First-principles data

[r²SCAN+rVV10] Cu2AuF8 (P-1): incompressibility = 42 GPa